| Compound | System | Functional | Remark | Change in ionization potential relative to the bare film (from the bulk VBM, averaged over both surfaces) [eV] |
|---|---|---|---|---|
| substrate-free Hf0.5Zr0.5O2 film with a thickness of 8 cation layers, cut parallel to the (011) plane of the polar Pca21 crystal | polar c axis, alternate Hf and Zr layers, O-rich positive face and O-poor negative face, 1 O²⁻ added and 1 O²⁻ removed respectively per 37 Å² cell | one-shot HSE06 on r2SCAN+rVV10 orbitals and geometries | not checked against measurements; the bare film is only metastable; it may have no barrier to the lower form; only metastable | 0.25 |